Simulation summary

Calculations on Zr4S7Te (space group R3m) with HSE06 hybrid DFT yield a formation energy of -1.65 eV/atom.